First-principles data

Q: What does ωB97M-V/C-PCM//B3LYP-D4 give for the aqueous cleavage of the Si-O bond of SiF3-OB(OH)3⁻ (a cluster model of borosilicate glass) by acid hydrolysis with H3O⁺ (3 extra explicit H2O, [etchant] = 1 M, associative pathway) (remark: this method missed its lab check)?
A: The Gibbs energy of the reactant complex relative to the separated reactants (25 °C) is -22.4 kJ/mol, the Gibbs energy of the first transition state relative to the separated reactants (Si-O forms, 25 °C) is -3.5 kJ/mol, the Gibbs energy of the first intermediate relative to the separated reactants (adduct, 25 °C) is -11.4 kJ/mol, the Gibbs energy of the second transition state relative to the separated reactants (H transfer, 25 °C) is 9.2 kJ/mol, the Gibbs energy of the second intermediate relative to the separated reactants (adduct, 25 °C) is -0.6 kJ/mol and the Gibbs energy of the third transition state relative to the separated reactants (H transfer, 25 °C) is 4.2 kJ/mol.

Q: What does r²SCAN + a Boltzmann size-effect model give for Pd2In3 (P-3m1) ((0001) top surface, current along [11-20], single crystal with fully diffuse surfaces) (remark: not checked against measurements; its bulk resistivity comes from a calculation that missed its lab check)?
A: The square-wire resistivity at 295 K (5 nm wide) is 32.8 μΩ cm, the square-wire resistivity at 295 K (10 nm wide) is 20.1 μΩ cm and the square-wire resistivity at 295 K (20 nm wide) is 13.7 μΩ cm.

Q: What does r²SCAN+rVV10 give for the reaction O-H* + MoOF4 → O-MoOF3* + HF on amorphous WO$_{3}$ with 4.1 × 10¹⁴ OH/cm² (model of W native oxide) (surface cell area 1.46 nm²) (remark: an unconfirmed saddle; one patch of a glass that a learned potential made)?
A: The Bader charge of the reacting H atom at the transition state is 0.71 e, the Bader charge of the reacting Mo atom at the transition state is 3.02 e and the Bader charge of the reacting F atom at the transition state is -0.73 e.

Q: What does r2SCAN give for an O atom (bonded to 2 In and 1 Ga; to 3 In and 1 Ga without the defect; 3.66 Å from the defect) at interstitial H (charge +1; as a hydroxyl; nearest metals Zn at 2.4 Å, In at 2.7 Å, In at 2.9 Å, In at 2.9 Å and In at 2.9 Å) in amorphous multicomponent oxide with In, Ga and Zn cations in a mole ratio of 5:1:3 (remark: such values missed their lab check; a learned potential made the glass; includes a lasting rearrangement of the glass)?
A: The quadrupole coupling C_Q of ¹⁷O is 3.92 MHz and the field-gradient asymmetry η is 0.86.